FeNi5 [P4/mmm] was studied in r2SCAN-L, where its cell volume per atom equals 10.8 Å3/atom.
BaAuZn₂ intermetallic [R-3m] (at the lattice parameters of BaPdZn₂) was studied in DFT-HSE06, where its calculated band gap equals 0.00 eV.
NaAgTe [Cmme] was studied in PBEsol+D3(BJ) (remark: doubtful: it relaxed to a cell whose proportions differ from the given one's by over 8%), where its harmonic average of the effective mass of holes over crystal directions equals 1.365 m0.
D022 VNi₃ was studied in vdW-DF2, where its E_form equals -0.23 eV per atom.
Within DFT-r2SCAN, FeAsS [P21/c] (at 1.5 GPa) is found to have a first-shell Fe bond distance (max.) of 2.662 angstrom and a volume strain εV of -0.947 %.
Ag₃Al₅ intermetallic [Amm2] was studied in r2SCAN+SOC, where its E_form equals 0.01 eV per atom.
Within DFT-PBEsol, ZnTiTeO6 [P312] is found to have a static relative permittivity of 25.4.
Within DFT-PBEsol, ZrW5N6 [P-3m1] is found to have an E_form of -0.27 eV per atom.